DFT results

[PET-MAD-S 1.6 (machine-learned potential)] Sn3Sb2Se6 (space group P-31m) (remark: without LO-TO splitting): maximum zone-center phonon frequency (no LO-TO splitting) = 179 cm-1
[SG4] Ta3Mo3C4 (space group P4mm), (110) surface, 4.4 Å film (remark: doubtful: it includes the strain energy of another functional's geometry): surface energy = 2.05 J/m^2
[r2SCAN] GaAl5Sb6 (space group R3), neutral Al vacancy (site 1 of 3), 48-atom cell: average nearest-neighbor outward relaxation at the defect site = -0.254 Å, maximum change in position of a host atom = 0.295 Å
[LDA] TiAuAl, (11-20)-oriented film, thickness: approx. 9 Å: N(E) within ~0.2 eV of E_F = 0.962 states/eV per atom